Compound & Space group & Case & Method & Remark & Result \\
\hline
dysprosium sesquioxide & Ia$\bar{3}$, No. 206 & Mo interstitial & HSE06 & a lower state may be missing; this method missed its lab check on levels & 300 K emission peak width (FWHM) for capture of a VBM hole by the +2 charge state 0.60 eV \\
amorphous In-Ga-Zn oxide (In:Ga:Zn = 5:1:6) & - & O atom (bonded to 2 In and 1 Ga at 1.85 to 2.25 Å), defect-free, quenched sample 1 & LAK on r2SCAN geometries & such values missed their lab check; a learned potential made the glass & nuclear quadrupole coupling constant C_Q of ¹⁷O 4.32 MHz \\
Cu(111) with one top-layer Cu atom replaced by Ag & - & - & BEEF-vdW on rescaled rev-vdW-DF2 geometries & the same calculation in rev-vdW-DF2 missed its lab check on pure metals & energy to replace one copper atom with silver using the elemental solids as reservoirs 0.00 eV; segregation energy relative to the equivalent site 4.1 Å below the surface (negative if this site is favored) -0.47 eV \\
tetragonal Hf$_{0.5}$Zr$_{0.5}$O$_2$:Al,Ta (P42/nmc, 6.25% Al and 6.25% Ta relative to all cations) & - & stress-free, one quasi-random Hf14Zr14Al2Ta2O64 cell & LDA & the same calculation in r2SCAN+rVV10 missed its lab check; the tetragonal cell is distorted, and is tetragonal only on average & total energy relative to the ferroelectric orthorhombic phase (Pca21) 17.2 meV per formula unit \\
zinc-blende SiGe & F$\bar{4}$3m, No. 216 & Zn at the Si position, an ordered alloy, charge -2, atom: Si with 4 Ge at 2.38 to 2.41 Å, 3.9 Å from the defect & HSE06 ΔSCF on r2SCAN geometries & such values missed their lab check; one k-point can split like atoms by about 0.3 eV; the frozen core may make Si's shifts 10 to 20% too large & Si 2p binding energy shift with respect to the pristine bulk -0.60 eV \\
the gas-phase dissociative ionization e⁻ + Si(NMe2)(OMe)3 → Si(OMe)3 + NMe2⁺ + 2 e⁻ & - & - & ωB97M-V//ωB97X-D3(BJ) & not checked against measurements; a ground state's spin is unsure; the ion is taken intact, though it has a lower isomer & thermochemical threshold E$_{th}$(0 K) 13.28 eV \\
gas-phase dissociation TeMe(NHMe)⁺ → TeMe⁺ + NHMe & - & - & ωB97M-V//ωB97X-D3(BJ) & not checked against measurements & ΔE of dissociation at 0 K 2.91 eV \\
an adlayer of atomic O on Si-terminated TaSi2(10-12) & - & 1.53 nm² cell & rev-vdW-DF2 & the surface itself rearranges; lies above a mixture of thinner and denser layers in rev-vdW-DF2 & Φ at 11.8 adsorbates per nm² 5.51 eV; average Bader charge per adsorbate at a coverage of 11.8 nm⁻² -1.52 e; Φ at 18.3 adsorbates per nm² 5.55 eV; average Bader charge per adsorbate at a coverage of 18.3 nm⁻² -1.53 e \\